Calculated properties

Formula  Symmetry  Theory  Result
Na3Pu2SbSe6  No. 12  r2SCAN+rVV10  μ_Pu 4.82 μB
RbGeVI6  No. 149  r2SCAN+U+rVV10  μ_V 2.05 μB; μ_I -0.03 μB